[DFT-PBE] ordered W0.75Mo0.25O3 (P4, no. 75), ε_[001] = -2%, uniaxial: a-axis lattice constant = 5.327 Å, lattice constant c = 7.889 Å, calculated density = 6.226 g/cm^3, mean nearest-neighbor separation = 1.836 Å, shortest Mo–neighbor distance in the first coordination shell = 1.737 Å, longest Mo bond length in the first coordination shell = 1.908 Å
[DFT-PBEsol] AgTaP2 (R-3m), at 5 GPa: a-axis lattice constant = 3.085 Å, lattice constant c = 23.02 Å, calculated density = 9.208 g/cm^3, mean nearest-neighbor separation = 2.561 Å, shortest P–neighbor distance in the first coordination shell = 2.503 Å, longest P bond length in the first coordination shell = 3.085 Å
[DFT-PBEsol] tetragonal SrTiO3 (I4/mcm), +1.5% uniaxial strain along [001]: a-axis lattice constant = 5.473 Å, lattice constant c = 7.933 Å, calculated density = 5.130 g/cm^3, mean nearest-neighbor separation = 2.090 Å, shortest O–neighbor distance in the first coordination shell = 1.947 Å, longest O bond length in the first coordination shell = 1.983 Å; vs experimental value: unstrained SrTiO3 (perovskite, Pm-3m): density 5.12 g/cm³ (from unit-cell volume); unstrained SrTiO3 (tetragonal, I4/mcm): a = 5.51, c = 7.798 Å (below 105 K)
[DFT-PBE] Co2CS (Pmn2_1, no. 31), (010) in-plane biaxial strain of -0.5%: a-axis lattice constant = 2.749 Å, lattice constant b = 6.201 Å, calculated density = 6.079 g/cm^3, mean nearest-neighbor separation = 1.966 Å, shortest C–neighbor distance in the first coordination shell = 1.830 Å, longest C bond length in the first coordination shell = 1.969 Å